Computed values

With r2SCAN on an unrelaxed geometry taken from a crystal, we obtain for gaseous Ti(C13H21)2H (C13H21 has SMILES Cc1c(C)c(C)[c-](C(C)(C)C)c1C) (from the P-1 structure with 4 formula units per primitive unit cell, ordered representation of a disordered crystal) an energy of the S = 3/2 state relative to the S = 1/2 state of 244 kJ/mol.